- chalcopyrite NaPN2: PBEsol, with HSE06's band energies acoustic-phonon resistivity share ρac/ρ for electrons (nearest 5%) 20 %, electron momentum relaxation time 22 fs, best-axis electron mobility from a full-matrix-element calculation 45 cm²/(V s), thermopower magnitude at an electron density of 10¹⁸ cm⁻³ from the same model 440 uV/K, DOS effective mass m*d of electrons with HSE06 band energies 0.89 m0, μe ⊥ c (tetragonal, trigonal or hexagonal) 45 cm²/(V s)